Computed values

PW91 run on trigonal lead mercury selenide Pb2HgSe3 in P-3m1, no. 164 finished: formation energy = -0.40 eV/atom
PBEsol run on cubic WRu3 intermetallic in Pm-3m, no. 221, lattice parameters set to NbRu3 values finished: density of states within about 0.2 eV of the Fermi level = 0.898 states/eV per atom, mean Fermi velocity = 4.895 10⁵ m/s, shear modulus (Hill average) = 174.4 GPa, Young's modulus (Hill average) = 439.3 GPa, elastic constant C11 = 459.8 GPa, elastic constant C12 = 227.0 GPa
PET-OMat-S (machine-learned potential) run on Co2Ni5 in Immm, +2% uniaxial strain along [100] finished: energy relative to the unstrained cell = 3.224 meV/atom, uniaxial stress, positive in tension = 4.591 GPa
WC run on orthorhombic ordered Hf0.25Ti0.75O2 in Cmmm, no. 65 finished: hole mass (harmonic mean over directions) = 2.517 m_e
PBE run on WCrO6 in P4cc, at 2.5 GPa finished: volume = 12.6 Å³/atom
PBEsol run on SnS in P-6m2 (remark: without LO-TO splitting) finished: highest zone-center phonon frequency = 129 cm-1
PBE run on LuFeSn3Ge in Cmmm finished: lattice constant a = 4.283 Å, lattice constant b = 28.27 Å, lattice constant c = 4.392 Å
PBE run on tetragonal barium calcium hafnium oxide BaCaHf2O6 in P4/mmm, no. 123 (remark: doubtful: it includes the strain energy of another functional's geometry) finished: formation energy = -3.36 eV/atom
r2SCAN run on K2IBr in P4/mmm finished: lowest optical phonon at the zone centre (negative if imaginary) = 28.02 cm⁻¹
PBE run on tetragonal MnFePd6 intermetallic in P4/mmm, no. 123 finished: net magnetic moment = 1.11 μB/atom
PET-OMAD-S (machine-learned potential) run on trigonal ordered In0.5Ga0.5Sb in P3m1, no. 156, ε = +3% along [1-100], all other strain components zero finished: lowest optical phonon at the zone centre (negative if imaginary) = 34.75 cm⁻¹
LAK run on rhombohedral AlCu intermetallic in R-3m, no. 166 finished: density of states within about 0.2 eV of the Fermi level = 0.317 states/eV per atom, mean Fermi velocity = 8.778 10⁵ m/s
PBE run on RbInSiO4 in P63 (remark: doubtful) finished: hole mass (harmonic mean over directions) = 4.393 m_e
LDA run on orthorhombic zirconium niobium titanium oxide ZrNbTi2O8 in C222, no. 21, biaxially strained by +0.8% in the (010) plane (remark: doubtful) finished: largest spin moment on one atom = 0.000 μB
PBE+U run on monoclinic manganese iron tin oxide Mn3FeSn2O8 in C2/m, no. 12 finished: lattice constant a = 10.91 Å, lattice constant b = 6.349 Å, lattice constant c = 6.323 Å, β of the conventional cell = 125.3 °
PBE+D3(BJ) run on TiPtS4 in P2/m (remark: doubtful: the gap is so narrow that the bands may be inverted) finished: hole mass (harmonic mean over directions) = 0.425 m_e
LDA run on Sc4CN3 in Pm-3m finished: bulk modulus = 208 GPa
MACE-MPA-0 (machine-learned potential) run on trigonal tantalum niobium tungsten carbide Ta3Nb4WC4 in P3m1, no. 156 finished: formation energy = -0.51 eV/atom
LDA run on tetragonal BiGaGeS4 in I-4m2, no. 119 finished: density of states within about 0.2 eV of the Fermi level = 0.182 states/eV per atom
PBEsol run on trigonal B6N5P in P31m, no. 157 finished: formation energy = -0.87 eV/atom
HSE06@PBE run on trigonal lanthanum yttriate in P3m1, no. 156, +2% axial strain in the [0001] direction (remark: doubtful) finished: calculated band gap = 5.87 eV
PBE0@PBE run on cubic ordered Sn0.25Si0.75C in P-43m, no. 215, -0.5% axial strain in the [111] direction (remark: doubtful: the k-points may have missed a band edge, or a crossing of bands) finished: calculated band gap = 3.13 eV
MACE-MPA-0 (machine-learned potential) run on Sb3Al4P4As3 in R3m finished: formation energy = -0.18 eV/atom
PBE run on orthorhombic tungsten molybdenum oxide W2MoO9 in Cmmm, no. 65, biaxially strained by +0.8% in the (100) plane finished: longest distance from W to its first shell of neighbours = 1.930 Å, strain normal to the (100) plane = -0.240 %
MS2 run on CuPt-ordered In0.5Al0.5P in R3m, no. 160 finished: calculated smallest direct gap = 2.145 eV; vs experiment: In0.5Al0.5P (alloy, F-43m): smallest direct gap = 2.61 eV (film, 6e+17 carriers per cm³, p-type cladding layer in laser structure, photoreflectance)
rVV10 run on trigonal Al5AsBN5 in P3m1, no. 156 (remark: doubtful) finished: density of states within about 0.4 eV of the Fermi level = 0.082 states/eV per atom
PBEsol run on monoclinic yttrium gallium aluminum nitride YGa2AlN4 in Pm, no. 6 finished: mean electron effective mass = 0.19 m_e
PBEsol run on monoclinic sodium metathioborate in P21/c, no. 14, biaxially strained by +0.75% in the (001) plane finished: longest distance from B to its first shell of neighbours = 1.856 Å, strain normal to the (001) plane = -0.838 %
revPBE run on VFe2Al in Fm-3m finished: volume = 11.9 Å³/atom
PBEsol run on In2Al3As5 in R3m, -4.5% biaxial strain in the (0001) plane finished: lattice constant a = 3.945 Å, lattice constant c = 52.01 Å, density = 4.870 g/cm³, mean distance to the nearest neighbour = 2.453 Å, shortest distance from As to its first shell of neighbours = 2.430 Å, longest distance from As to its first shell of neighbours = 2.613 Å
PET-OMat-S (machine-learned potential) run on rhombohedral lithium cobalt tantalum oxide Li2Co3TaO8 in R-3m, no. 166 finished: elastic constant C44 = 57.20 GPa, Poisson's ratio (Hill average) = 0.292, longitudinal speed of sound in a polycrystal = 5.966 km/s, transverse speed of sound in a polycrystal = 3.236 km/s, elastic Debye temperature = 500.8 K
SevenNet-0 (machine-learned potential) run on HfZrCo6B in P4mm (remark: doubtful: it relaxed to a cell whose proportions differ from the given one's by over 8%) finished: bulk modulus = 184 GPa